Simulation summary

MACE-MPA-0 (machine-learned potential) run on AuBa₂O₂I (#166) finished: average volume per atom = 30 A^3/atom
CHGNet 0.3.0 (machine-learned potential) run on AlCu₆Ti₅ (#71), biaxially strained by -0.8% in the (010) plane finished: average volume per atom = 14 A^3/atom
LDA run on Hf₂KCl₆ (#162) finished: average volume per atom = 26 A^3/atom
MACE-MPA-0 (machine-learned potential) run on TiZrHfO₆ (#107) finished: average volume per atom = 11 A^3/atom
r2SCAN run on MnV₂ (#164) finished: average volume per atom = 12 A^3/atom
HSE06 run on Ruddlesden-Popper SnSr₂O₄ (#139) finished: average volume per atom = 15 A^3/atom
Stillinger-Weber (force field) run on ZnCd₇S₇Se (#160) finished: average volume per atom = 25 A^3/atom
PBEsol run on Ni₂CeP₂ (#139) finished: average volume per atom = 14 A^3/atom
PBEsol run on IrLu₅LaSe₂ (#38) finished: average volume per atom = 23 A^3/atom
SOGGA run on Sn₃Pb₃Se₄Te₂ (#12) finished: average volume per atom = 29 A^3/atom
PBEsol run on AgMo (#166) finished: average volume per atom = 16 A^3/atom
vdW-DF3-opt2 run on TiZr2Cu (P4mm) finished: average volume per atom = 18 A^3/atom
HSE06 run on Ca4FeNi2C5 (C2/m) (remark: not the ground state; doubtful) finished: average volume per atom = 16 A^3/atom
HSE06 run on SnHgCu₂Te₄ (#40) finished: average volume per atom = 30 A^3/atom
PBEsol run on InGa3BBi5 (R3m) finished: average volume per atom = 31 A^3/atom
PBEsol run on Sb₂S₂Te (#139) finished: average volume per atom = 25 A^3/atom